According to DFT-PBEsol, Ga2S2Se (space group Cc) (remark: without LO-TO splitting) has a maximum zone-center phonon frequency (no LO-TO splitting) of 386 cm⁻¹.
According to MACE-MPA-0 (machine-learned potential), MgInZr8Au2 (space group I4/mmm) has a minimum optical phonon frequency ω_min at the Γ point (imaginary modes negative) of 47.10 cm⁻¹.
According to BEEF-vdW, Zr2SiAsTe2 (space group P-4m2) ((001) in-plane biaxial strain of +1.5%) has a theoretical electronic band gap of 0.0 eV.
According to EAM (force field), Ni5Al (space group Cmmm) has a minimum optical phonon frequency ω_min at the Γ point (imaginary modes negative) of 194.9 cm⁻¹.